Computed values

Formula & Method & Remark & Φ_m,eff [eV] \\
\hline
W3Mo/HfO2 interface & r2SCAN & a learned potential made the glass; this method failed a lab check: effective work function on HfO₂ & 3.823 \\
crystalline Ta/HfO2 interface, with 2 O/nm² at the interface & r2SCAN & a learned potential made the glass; this method failed its lab check & 3.830 \\
Zr3Co/ZrO2 interface & r2SCAN & a learned potential made the glass; this method failed a lab check: effective work function on HfO₂ & 3.681 \\
La3Nb/HfO2 interface & r2SCAN & a learned potential made the glass; this method failed a lab check: effective work function on HfO₂ & 3.228 \\
largely disordered Zr3Rh/ZrO2 interface, with 7 O/nm² at the interface & r2SCAN & a learned potential made the glass; this method failed its lab check & 3.485 \\
crystalline Ta3HfN4 on amorphous ZrO2 & r2SCAN & a learned potential made the glass; this method failed its lab check & 4.173 \\
crystalline TiWN2 on amorphous ZrO2 with 2 O/nm² between them & r2SCAN & a learned potential made the glass; this method failed its lab check & 4.184 \\
TiV/ZrO2 interface & r2SCAN & a learned potential made the glass; this method failed a lab check: effective work function on HfO₂ & 3.850 \\
crystalline Zr3HfN4/Al2O3 interface, with 7 O/nm² at the interface & r2SCAN & a learned potential made the glass; this method failed its lab check & 4.679 \\
crystalline CrTa/HfO2 interface, with 7 O/nm² at the interface & r2SCAN & a learned potential made the glass; this method failed its lab check & 4.372 \\
crystalline Zr3NbN4 on amorphous HfSiO4 with 4.5 O/nm² between them & r2SCAN & a learned potential made the glass; this method failed its lab check & 4.837 \\
Nb3Mo on amorphous HfO2 & r2SCAN & a learned potential made the glass; this method failed a lab check: effective work function on HfO₂ & 3.753 \\